compound	theory	remark	step-down rate per path via exchange with a step-edge atom at 25 °C [s⁻¹]	step-down rate per path via exchange with a step-edge atom at 100 °C [s⁻¹]	step-down rate per path via exchange with a step-edge atom at 250 °C [s⁻¹]	step-down rate per path via exchange with a step-edge atom at 400 °C [s⁻¹]
single Rh adatom at a triangular-microfacet step edge (B step) on the (111) face of Ag	transition-state theory on PBEsol with r2SCAN+rVV10's prefactor	the same calculation in r2SCAN+rVV10 missed its lab check on barriers; the adatom is metastable, as it's lower once it enters or rearranges the surface; the prefactor is assumed, and may be tenfold off; only a scale, as the barrier is under 3 kT	1.5e+12	1.6e+12	1.7e+12	1.8e+12